Formula	Symmetry	System	Method	Remark	Formation energy E_f [eV]
Ga8P3As5	R3m	neutral As vacancy (site 3 of 5), 48-atom cell, from the pure elements	hybrid DFT (HSE06)	doubtful: it includes the strain energy of another functional's geometry	3.73